DFT results

Sr2PdPt3Si4 (P-4m2)
functional: r2SCAN
strontium electric field gradient (Vzz): 2.11 ×10²¹ V/m²
EFG asymmetry parameter η at the Sr site: 0.40
absolute value of the nuclear quadrupole coupling constant of strontium: 15.6 MHz
highest nuclear quadrupole resonance frequency of strontium: 2.56 MHz
palladium electric field gradient (Vzz): 6.37 ×10²¹ V/m²
EFG asymmetry parameter η at the Pd site: 0.00

C6H6CdN8O4 (No. 15)
functional: r²SCAN+rVV10
K/G: 2.54
longitudinal speed of sound: 3.97 km s⁻¹
speed of sound (transverse waves): 2.02 km s⁻¹
mean acoustic wave velocity: 2.26 km s⁻¹
characteristic Debye temperature Θ: 307 K
minimum phonon thermal conductivity: 0.93 W m⁻¹ K⁻¹

Ge2Sb2Te5 (No. 8)
functional: r²SCAN+rVV10
calculated band-gap energy (incl. SOC): 0.00 eV
experimental value: Ge2Sb2Te5 (amorphous): optical gap 0.7 eV (optical absorption)

La3Zn3Ga8 (C2/m)
functional: r2SCAN
perceptual lightness L*: 83
a* value: 0.00
b* coordinate in CIELAB colour space: 2
C* (CIELAB color): 2

Mn3TiO6 (No. 1)
functional: r²SCAN+U
effective electron mass along a direction 21° from [010]: 1.7 mₑ
effective electron mass at 18° to the a direction: 2.4 mₑ
electron effective mass in a direction tilted 12 degrees from the perpendicular to the ab plane: 14 mₑ

Bi2MnF8 (No. 12)
functional: r²SCAN+U
bismuth electric field gradient (Vzz): -16.8 ×10²¹ V/m²
EFG asymmetry parameter η at the Bi site: 0.73
absolute value of the nuclear quadrupole coupling constant of bismuth: 172 MHz
highest nuclear quadrupole resonance frequency of bismuth: 27.4 MHz
manganese electric field gradient (Vzz): -2.30 ×10²¹ V/m²
EFG asymmetry parameter η at the Mn site: 0.50

LiAmF4 (No. 88)
functional: r²SCAN shifted to the HSE06 gap
photon energy at which the direct absorption coefficient reaches 1 μm⁻¹: 3.90 eV
calculated optical absorption onset relative to Eg: 0.00 eV
photon energy at which the direct absorption coefficient reaches 10 μm⁻¹: 7.17 eV
α_dir(589 nm): 0.00 per μm
ideal PCE at 0.5 μm absorber thickness (direct transitions only): 0.1 %

C10H9N3 (No. 2)
functional: r²SCAN+rVV10
splitting of the top two valence bands: 0.25 eV

Ag2AuZn6 (No. 15)
functional: r2SCAN
V/N: 15 Å³ per atom

Ca2AuGa3 (Fmmm)
functional: r2SCAN
V/N: 22 Å³ per atom

CuPdF5 (No. 1)
functional: r²SCAN+U+rVV10
average QTAIM atomic volume of Cu: 9.6 Å3
average QTAIM atomic volume of Pd: 12.4 Å3
average QTAIM atomic volume of F: 12.4 Å3

Ba3In2TeO9 (Immm)
functional: r2SCAN
V/N: 15 Å³ per atom

YPdZn (Pnma)
functional: r2SCAN
real relative permittivity (n² − k²) at 633 nm: -6.8
optical dielectric constant (imaginary part, 633 nm): 14

LaCu2 (P6/mmm)
functional: r2SCAN
PDOS(EF) of lanthanum 5d orbitals per eV per atom of La: 0.95
PDOS(EF) of lanthanum 4f orbitals per eV per atom of La: 0.11
PDOS(EF) of copper 3d orbitals per eV per atom of Cu: 0.063

CaAg2ZnIn (Imm2)
functional: r2SCAN
calcium electric field gradient (Vzz): 1.30 ×10²¹ V/m²
EFG asymmetry parameter η at the Ca site: 0.87
absolute value of the nuclear quadrupole coupling constant of calcium: 1.28 MHz
highest nuclear quadrupole resonance frequency of calcium: 0.252 MHz
zinc electric field gradient (Vzz): 3.56 ×10²¹ V/m²
EFG asymmetry parameter η at the Zn site: 0.80

BaCd2(PO4)2 (No. 148)
functional: r²SCAN + SOC
valence-band spin splitting Δv: 0.00 meV
spin-splitting parameter α of the valence band: 0.00 eV Å
conduction-band spin splitting: 0.00 meV
coefficient α of the linear-in-k spin splitting in the conduction band: 0.00 eV Å